DFT results

| compound | case | method | remark | result |
|---|---|---|---|---|
| (001)-oriented silicon strained −3.0% in plane, with its 2×1 surface capped by hydrogen | neutral In atom on Si's site, in-plane supercell area of 2.22 nm² | r2SCAN+rVV10 | its k-points omit Γ, so the gap may be too wide | calculated gap of the thin slab with its surface states (with In in the third atomic layer (between the dimer rows)) 0.22 eV; calculated gap of the thin slab with its surface states (with In in the third atomic layer (under a dimer row)) 0.22 eV |
| H-covered Ge(111) with one adatom bound to each topmost Ge | etch step Cl2(g) → Cl (on a further Ge) + Cl (on a further Ge), with the surface's Ge-Ge and Ge-Ge parted, and Ge-H formed (the first reaction of Cl2 near the Ge-Ge back bond of (*Ge)GeCl3; once the site has reacted with 2 HCl), simulation cell of 1.25 nm² | HSE06-D3(BJ)//r2SCAN+rVV10 | its k-points omit Γ, so the gap may be too wide | calculated initial thin-slab band gap including surface states 1.43 eV; E_HOMO (slab, before reaction, vs. vacuum) -5.59 eV; E_LUMO (slab, before reaction, vs. vacuum) -4.16 eV; calculated electronic band gap of the product-adsorbed thin slab, with surface states included 1.17 eV |
| (2×1) Si(100) with one fluorine atom chemisorbed on each atom of the surface dimers | etch step (*Si)2SnF2 → the surface without it + SnF2(g) (SnF2 leaving; once the site has reacted with 1 F2; Sn in place of the reacting Si atom), simulation cell of 1.18 nm² | HSE06-D3(BJ)//r2SCAN+rVV10 | its k-points omit Γ, so the gap may be too wide | calculated initial thin-slab band gap including surface states 1.85 eV; E_HOMO (slab, before reaction, vs. vacuum) -7.28 eV; E_LUMO (slab, before reaction, vs. vacuum) -5.43 eV; calculated thin-slab band gap including surface states after the reaction step and removal of any gaseous product 1.33 eV; E_HOMO of the reacted slab (E_vac = 0, any gas product removed) -7.04 eV; lowest unoccupied energy level of the slab relative to vacuum after the reaction step and removal of any gaseous product -5.71 eV |
| α-cristobalite SiO2(101) with a surface NH2 density of 4.9 nm⁻² | etch step (*O)SiF3 + HF(g) + H2O(g) → *OH + H2O(g) + SiF4(g) (HF breaking the last Si-O back bond, with H2O as the proton's relay; once the site has reacted with 2 HF), simulation cell of 1.63 nm² | r2SCAN+rVV10 | the saddle covers only a later part of the step; the surface is metastable, as it has a lower form | calculated thin-slab energy gap at the reaction saddle point, taking surface states into account 5.27 eV |
| β-Si3N4(0001) surface with 6.0 NH2/nm² and 6.0 NH/nm² | reaction N-H* + Si2H6 → N-SiH2(SiH3)* + H2 (first ligand exchange), in-plane supercell area of 1.50 nm² | HSE06-D3(BJ)//r2SCAN+rVV10 | - | calculated band gap of the thin slab before the reaction step (surface states included) 4.14 eV; pre-reaction HOMO level of the slab relative to E_vac -4.86 eV; pre-reaction slab LUMO (vs. vacuum) -0.72 eV; calculated E_LUMO − E_HOMO of the thin slab in the TS configuration (surface states counted) 4.45 eV; calculated thin-slab band gap including surface states after the reaction and removal of any gaseous product 4.38 eV; post-reaction HOMO level of the slab relative to E_vac (any gaseous by-product removed) -5.23 eV |
| bare monoclinic HfO2(-111) | reaction TiCl4 → TiCl3* + Cl* (dissociative adsorption), 1.31 nm² cell | HSE06-D3(BJ)//r2SCAN+rVV10 | - | calculated band gap of the thin slab before the reaction step (surface states included) 5.62 eV; pre-reaction HOMO level of the slab relative to E_vac -7.55 eV; pre-reaction slab LUMO (vs. vacuum) -1.94 eV; calculated E_LUMO − E_HOMO of the thin slab in the TS configuration (surface states counted) 3.49 eV; calculated final-state thin-slab band gap (products adsorbed, surface states included) 3.68 eV |
| bare wurtzite ZnO(10-10) | etch step F2(g) → 2 F (each on 2 Zn) (F2 breaking its F-F bond), 1.34 nm² cell | HSE06-D3(BJ)//r2SCAN+rVV10 | its electronic state is in doubt | calculated electronic band gap of the product-adsorbed thin slab, with surface states included 0.15 eV |
| bare GaN(10-10) | reaction AlMe3 → AlMe2* + Me* (dissociative adsorption), 0.99 nm² cell | HSE06-D3(BJ)//r2SCAN+rVV10 | - | calculated band gap of the thin slab before the reaction step (surface states included) 2.82 eV; pre-reaction HOMO level of the slab relative to E_vac -6.30 eV; pre-reaction slab LUMO (vs. vacuum) -3.49 eV; calculated final-state thin-slab band gap (products adsorbed, surface states included) 2.89 eV |